First-principles data

[r2SCAN meta-GGA] HfZrO4 (Pc, #7), complex of a substitutional Al impurity at the Hf site and a substitutional N impurity at the O site (AlHf–NO), an ordered alloy, in its lowest form at each charge (remark: the supercell may bias an open shell's anisotropy; not checked against measurements): lowest eigenvalue of the elastic dipole tensor in charge state +3, with the Fermi level at the VBM (positive for lattice expansion) = -0.8 eV, intermediate principal value of the elastic dipole tensor (positive = expansive) for charge state +3, Fermi level at the VBM = 3.0 eV, highest principal component of the elastic dipole tensor, P_max (charge state +3, Fermi level at the valence band maximum, positive for expansion of the host) = 7.9 eV
[DD-r²SCAN] monoclinic ZrO2 (P21/c), interstitial F next to interstitial H, in its lowest form at each charge (remark: not checked against measurements): lowest eigenvalue of the elastic dipole tensor in charge state 0 (positive for lattice expansion) = -0.3 eV, middle principal value of the elastic dipole tensor Pij at q = 0 (positive = expands the crystal) = 6.9 eV, largest principal value of the elastic dipole tensor in charge state 0 (positive for lattice expansion) = 9.6 eV
[HSE06 hybrid DFT] diamond cubic Si (Fd-3m), C on Si's site next to N on Si's site, in its lowest form at each charge: lowest eigenvalue of the elastic dipole tensor in charge state 0 (positive for lattice expansion) = -30.9 eV, middle principal value of the elastic dipole tensor Pij at q = 0 (positive = expands the crystal) = -30.9 eV, largest principal value of the elastic dipole tensor in charge state 0 (positive for lattice expansion) = -3.3 eV
[DFT (PBEsol)] 3C-SiC (F-43m), interstitial N, in the lowest form on its migration path (remark: a rival form or path lies close; not checked against measurements): lowest eigenvalue of the elastic dipole tensor in charge state 0 (positive for lattice expansion) = 8.5 eV, middle principal value of the elastic dipole tensor Pij at q = 0 (positive = expands the crystal) = 11.3 eV, largest principal value of the elastic dipole tensor in charge state 0 (positive for lattice expansion) = 26.5 eV
[HSE06 hybrid DFT] α-quartz SiO2 (P3_221, #154), substitutional Al impurity at the Si site (AlSi), in its lowest form at each charge (remark: the supercell may bias an open shell's anisotropy; not checked against measurements): lowest eigenvalue of the elastic dipole tensor in charge state +1, with the Fermi level at the VBM (positive for lattice expansion) = -1.2 eV, intermediate principal value of the elastic dipole tensor (positive = expansive) for charge state +1, Fermi level at the VBM = 1.7 eV, highest principal component of the elastic dipole tensor, P_max (charge state +1, Fermi level at the valence band maximum, positive for expansion of the host) = 5.6 eV
[HSE06 hybrid DFT] zinc-blende SiGe (F-43m), Sb on Si's site next to interstitial F, an ordered alloy, in its lowest form at each charge (remark: not checked against measurements): lowest eigenvalue of the elastic dipole tensor in charge state 0 (positive for lattice expansion) = 7.7 eV, middle principal value of the elastic dipole tensor Pij at q = 0 (positive = expands the crystal) = 10.3 eV, largest principal value of the elastic dipole tensor in charge state 0 (positive for lattice expansion) = 11.3 eV
[r2SCAN meta-GGA] hexagonal La2O3 (P-3m1), interstitial Sn, in the lowest form on its migration path (remark: a rival form or path lies close; not checked against measurements): lowest eigenvalue of the elastic dipole tensor in charge state +4, with the Fermi level at the VBM (positive for lattice expansion) = 10.5 eV, intermediate principal value of the elastic dipole tensor (positive = expansive) for charge state +4, Fermi level at the VBM = 10.5 eV, highest principal component of the elastic dipole tensor, P_max (charge state +4, Fermi level at the valence band maximum, positive for expansion of the host) = 35.0 eV
[r2SCAN meta-GGA] alpha-MoSi2 (I4/mmm, #139), substitutional Sc impurity at the Mo site (ScMo) (remark: not checked against measurements): minimum principal component of the elastic dipole tensor (positive = expansive) = 7.1 eV, second-largest principal component of the elastic dipole tensor (positive if the defect expands the lattice) = 7.1 eV, maximum eigenvalue of the elastic dipole tensor Pij (positive = expansive) = 14.6 eV
[r2SCAN meta-GGA] BN (F-43m), In on B's site next to a vacancy of B, in the lowest form on its migration path (remark: a rival form or path lies close; not checked against measurements): lowest eigenvalue of the elastic dipole tensor in charge state -3, with the Fermi level at the VBM (positive for lattice expansion) = 27.8 eV, intermediate principal value of the elastic dipole tensor (positive = expansive) for charge state -3, Fermi level at the VBM = 52.8 eV, highest principal component of the elastic dipole tensor, P_max (charge state -3, Fermi level at the valence band maximum, positive for expansion of the host) = 59.5 eV
[DFT (PBEsol)] W (Im-3m), Ge on W's site next to a vacancy of W, in the lowest form on its migration path (remark: this method missed its lab check): minimum principal component of the elastic dipole tensor (positive = expansive) = -15.6 eV, second-largest principal component of the elastic dipole tensor (positive if the defect expands the lattice) = -12.3 eV, maximum eigenvalue of the elastic dipole tensor Pij (positive = expansive) = -12.3 eV
[r2SCAN meta-GGA] zinc-blende GaAs, Al interstitial defect (Al_i), in the lowest form on its migration path (remark: a rival form or path lies close; this method missed its lab check): lowest eigenvalue of the elastic dipole tensor in charge state +1, with the Fermi level at the VBM (positive for lattice expansion) = 8.1 eV, intermediate principal value of the elastic dipole tensor (positive = expansive) for charge state +1, Fermi level at the VBM = 9.9 eV, highest principal component of the elastic dipole tensor, P_max (charge state +1, Fermi level at the valence band maximum, positive for expansion of the host) = 9.9 eV
[DD-r²SCAN] β-Si3N4, complex of a substitutional C impurity at the Si site and a substitutional P impurity at the Si site (CSi–PSi), in its lowest form at each charge (remark: the supercell may bias an open shell's anisotropy; not checked against measurements): lowest eigenvalue of the elastic dipole tensor in charge state 0 (positive for lattice expansion) = -19.8 eV, middle principal value of the elastic dipole tensor Pij at q = 0 (positive = expands the crystal) = -16.1 eV, largest principal value of the elastic dipole tensor in charge state 0 (positive for lattice expansion) = 0.7 eV
[r2SCAN meta-GGA] cubic GaSb, H interstitial defect (H_i), in the lowest form on its migration path (remark: a rival form or path lies close; not checked against measurements): lowest eigenvalue of the elastic dipole tensor in charge state +1, with the Fermi level at the VBM (positive for lattice expansion) = 4.5 eV, intermediate principal value of the elastic dipole tensor (positive = expansive) for charge state +1, Fermi level at the VBM = 4.5 eV, highest principal component of the elastic dipole tensor, P_max (charge state +1, Fermi level at the valence band maximum, positive for expansion of the host) = 6.9 eV
[DD-r²SCAN] monoclinic HfO₂, Tc at the Hf position, in its lowest form at each charge (remark: the supercell may bias an open shell's anisotropy; not checked against measurements): lowest eigenvalue of the elastic dipole tensor in charge state 0 (positive for lattice expansion) = -8.8 eV, middle principal value of the elastic dipole tensor Pij at q = 0 (positive = expands the crystal) = -1.2 eV, largest principal value of the elastic dipole tensor in charge state 0 (positive for lattice expansion) = 2.9 eV
[r2SCAN meta-GGA] wurtzite AlN (P63mc), interstitial N next to interstitial N, in its lowest form at each charge (remark: not checked against measurements): lowest eigenvalue of the elastic dipole tensor in charge state 0 (positive for lattice expansion) = 15.9 eV, middle principal value of the elastic dipole tensor Pij at q = 0 (positive = expands the crystal) = 19.6 eV, largest principal value of the elastic dipole tensor in charge state 0 (positive for lattice expansion) = 35.7 eV
[RPBE] fluorite-type CoSi2 (Fm-3m), Mg on Co's site next to a vacancy of Co, in the lowest form on its migration path (remark: not checked against measurements): minimum principal component of the elastic dipole tensor (positive = expansive) = 4.5 eV, second-largest principal component of the elastic dipole tensor (positive if the defect expands the lattice) = 12.8 eV, maximum eigenvalue of the elastic dipole tensor Pij (positive = expansive) = 13.4 eV
[DFT (PBEsol)] rutile SnO2, As interstitial defect (As_i), in the lowest form on its migration path (remark: depends on the cell's size; a rival form or path lies close; not checked against measurements): lowest eigenvalue of the elastic dipole tensor in charge state +3, with the Fermi level at the VBM (positive for lattice expansion) = 14.3 eV, intermediate principal value of the elastic dipole tensor (positive = expansive) for charge state +3, Fermi level at the VBM = 15.8 eV, highest principal component of the elastic dipole tensor, P_max (charge state +3, Fermi level at the valence band maximum, positive for expansion of the host) = 25.7 eV
[DFT (PBEsol)] α-Ti (P63/mmc), Ir on Ti's site (remark: this method missed its lab check): minimum principal component of the elastic dipole tensor (positive = expansive) = -8.3 eV, second-largest principal component of the elastic dipole tensor (positive if the defect expands the lattice) = -4.0 eV, maximum eigenvalue of the elastic dipole tensor Pij (positive = expansive) = 1.9 eV
[DD-r²SCAN] alpha-Al2O3 (R-3c), interstitial Al, in its lowest form at each charge (remark: not checked against measurements): lowest eigenvalue of the elastic dipole tensor in charge state +1, with the Fermi level at the VBM (positive for lattice expansion) = 30.8 eV, intermediate principal value of the elastic dipole tensor (positive = expansive) for charge state +1, Fermi level at the VBM = 30.8 eV, highest principal component of the elastic dipole tensor, P_max (charge state +1, Fermi level at the valence band maximum, positive for expansion of the host) = 45.9 eV
[HSE06 hybrid DFT] sinoite (Si2N2O), substitutional Cu impurity at the Si site (CuSi), in its lowest form at each charge (remark: not checked against measurements): lowest eigenvalue of the elastic dipole tensor in charge state -3, with the Fermi level at the VBM (positive for lattice expansion) = 10.7 eV, intermediate principal value of the elastic dipole tensor (positive = expansive) for charge state -3, Fermi level at the VBM = 16.4 eV, highest principal component of the elastic dipole tensor, P_max (charge state -3, Fermi level at the valence band maximum, positive for expansion of the host) = 20.4 eV
[r2SCAN meta-GGA] hcp Ru, substitutional S dopant (SRu) (remark: the same calculation in PBEsol missed its lab check): minimum principal component of the elastic dipole tensor (positive = expansive) = 1.6 eV, second-largest principal component of the elastic dipole tensor (positive if the defect expands the lattice) = 1.6 eV, maximum eigenvalue of the elastic dipole tensor Pij (positive = expansive) = 7.2 eV
[HSE06 hybrid DFT] InGaZnO4 (P2/m, #10), complex of a substitutional Hf impurity at the In site and an O interstitial (Hf_In–O_i), with its cations ordered, in its lowest form at each charge (remark: the supercell may bias an open shell's anisotropy; not checked against measurements): lowest eigenvalue of the elastic dipole tensor in charge state +2, with the Fermi level at the VBM (positive for lattice expansion) = 3.7 eV, intermediate principal value of the elastic dipole tensor (positive = expansive) for charge state +2, Fermi level at the VBM = 11.5 eV, highest principal component of the elastic dipole tensor, P_max (charge state +2, Fermi level at the valence band maximum, positive for expansion of the host) = 26.7 eV
[HSE06 hybrid DFT] anatase TiO2 (I4_1/amd, #141), complex of a substitutional W impurity at the Ti site and a missing Ti atom (WTi–VTi), in the lowest form on its migration path (remark: not checked against measurements): lowest eigenvalue of the elastic dipole tensor in charge state -2, with the Fermi level at the VBM (positive for lattice expansion) = -0.1 eV, intermediate principal value of the elastic dipole tensor (positive = expansive) for charge state -2, Fermi level at the VBM = 11.4 eV, highest principal component of the elastic dipole tensor, P_max (charge state -2, Fermi level at the valence band maximum, positive for expansion of the host) = 15.4 eV
[HSE06 hybrid DFT] beta-Ga2O3 (C2/m), interstitial O next to interstitial O, in its lowest form at each charge (remark: not checked against measurements): lowest eigenvalue of the elastic dipole tensor in charge state -2, with the Fermi level at the VBM (positive for lattice expansion) = 7.4 eV, intermediate principal value of the elastic dipole tensor (positive = expansive) for charge state -2, Fermi level at the VBM = 19.0 eV, highest principal component of the elastic dipole tensor, P_max (charge state -2, Fermi level at the valence band maximum, positive for expansion of the host) = 26.7 eV
[DD-r²SCAN] quartz-type GeO2, complex of a H interstitial defect and a H interstitial defect (H_i–H_i), in its lowest form at each charge (remark: the pair may not be bound; not checked against measurements): lowest eigenvalue of the elastic dipole tensor in charge state +2, with the Fermi level at the VBM (positive for lattice expansion) = -2.8 eV, intermediate principal value of the elastic dipole tensor (positive = expansive) for charge state +2, Fermi level at the VBM = -0.8 eV, highest principal component of the elastic dipole tensor, P_max (charge state +2, Fermi level at the valence band maximum, positive for expansion of the host) = 3.3 eV
[DD-r²SCAN] MgO (Fm-3m), Pd on Mg's site, in its lowest form at each charge (remark: the supercell may bias an open shell's anisotropy; not checked against measurements): lowest eigenvalue of the elastic dipole tensor in charge state +1, with the Fermi level at the VBM (positive for lattice expansion) = 1.6 eV, intermediate principal value of the elastic dipole tensor (positive = expansive) for charge state +1, Fermi level at the VBM = 1.6 eV, highest principal component of the elastic dipole tensor, P_max (charge state +1, Fermi level at the valence band maximum, positive for expansion of the host) = 7.9 eV
[HSEsol] wurtzite ZnO, complex of a substitutional F impurity at the O site and a missing Zn atom (FO–VZn), in its lowest form at each charge (remark: not checked against measurements): lowest eigenvalue of the elastic dipole tensor in charge state -1, with the Fermi level at the VBM (positive for lattice expansion) = 2.2 eV, intermediate principal value of the elastic dipole tensor (positive = expansive) for charge state -1, Fermi level at the VBM = 2.8 eV, highest principal component of the elastic dipole tensor, P_max (charge state -1, Fermi level at the valence band maximum, positive for expansion of the host) = 3.7 eV
[HSE06 hybrid DFT] zinc-blende InP, complex of a P antisite on the In site and a H interstitial defect (P_In–H_i), in its lowest form at each charge: lowest eigenvalue of the elastic dipole tensor in charge state +1, with the Fermi level at the VBM (positive for lattice expansion) = -4.7 eV, intermediate principal value of the elastic dipole tensor (positive = expansive) for charge state +1, Fermi level at the VBM = -4.7 eV, highest principal component of the elastic dipole tensor, P_max (charge state +1, Fermi level at the valence band maximum, positive for expansion of the host) = 6.1 eV
[r2SCAN meta-GGA] cubic Sc2O3, substitutional N impurity at the O site (NO), in its lowest form at each charge (remark: the supercell may bias an open shell's anisotropy; not checked against measurements): lowest eigenvalue of the elastic dipole tensor in charge state +2, with the Fermi level at the VBM (positive for lattice expansion) = 0.1 eV, intermediate principal value of the elastic dipole tensor (positive = expansive) for charge state +2, Fermi level at the VBM = 6.0 eV, highest principal component of the elastic dipole tensor, P_max (charge state +2, Fermi level at the valence band maximum, positive for expansion of the host) = 12.5 eV
[r2SCAN meta-GGA] B1 ZrN, complex of a substitutional S impurity at the N site and a missing N atom (SN–VN), in the lowest form on its migration path (remark: a rival form or path lies close; not checked against measurements): minimum principal component of the elastic dipole tensor (positive = expansive) = 18.2 eV, second-largest principal component of the elastic dipole tensor (positive if the defect expands the lattice) = 18.7 eV, maximum eigenvalue of the elastic dipole tensor Pij (positive = expansive) = 19.8 eV
[r2SCAN meta-GGA] cubic Y2O3 (Ia-3, #206), complex of an O interstitial and an O interstitial (O_i–O_i), in its lowest form at each charge (remark: the pair may not be bound; the supercell may bias an open shell's anisotropy; not checked against measurements): lowest eigenvalue of the elastic dipole tensor in charge state +2, with the Fermi level at the VBM (positive for lattice expansion) = 10.0 eV, intermediate principal value of the elastic dipole tensor (positive = expansive) for charge state +2, Fermi level at the VBM = 17.7 eV, highest principal component of the elastic dipole tensor, P_max (charge state +2, Fermi level at the valence band maximum, positive for expansion of the host) = 23.6 eV
[r2SCAN meta-GGA] theta-TaN (P-6m2, #187), missing N atom (VN) (remark: not checked against measurements): minimum principal component of the elastic dipole tensor (positive = expansive) = -1.9 eV, second-largest principal component of the elastic dipole tensor (positive if the defect expands the lattice) = -1.9 eV, maximum eigenvalue of the elastic dipole tensor Pij (positive = expansive) = 3.0 eV